formula & case & theory & remark & first moment of the minority-spin W d-derived conduction-band level, measured from the VBM [eV] & minimum energy of the minority-spin W d band within the conduction band, measured from the valence-band edge [eV] & minority-spin W d CB-resonance top, E − E$_{VBM}$ [eV] & filling of the minority-spin CB level with W d character [%] & W site projection of the spin-minority W d-derived conduction-band state [%] \\
\hline
rhombohedral (R3m) InGaZnO$_{4}$ in which 4% of the Zn is replaced by W ([W] = 4.9×10²⁰ cm⁻³) & crystal with Ga and Zn in separate layers, periodic array of neutral dopants, at the undoped r2SCAN lattice, site symmetry 3m, no spin-orbit coupling & LAK on r2SCAN geometries & not checked against measurements & 4.84 & 4.54 & 5.19 & 0.0 & 50 \\